Computed values

bare Co(0001), surface Co atom (bonded to H and 9 Co; level with the adsorbate-free surface's top heavy atom; one of 2 alike) beside the adsorbed product of the step BH3 → BH2* + H*, coverage 1.19 per nm²
functional: r²SCAN+rVV10
remark: the product may have lower forms
length of the Co–H bond: 1.75 Å
lower end of the Co–Co bond-length range: 2.42 Å
max. Co-Co bond distance: 2.48 Å